DFT results

Sc2Se3 (Pnma) by HSE06 → formation energy -1.8 eV atom⁻¹